DFT results

When LiBi2NbO6 (R3) (R3 order with 50% unlike pairs) is calculated with DFT-HSE06 (remark: doubtful: it includes the strain energy of another functional's geometry), the E_rel (reference: R3 ordering, 71% unlike pairs) is 23.92 meV per atom.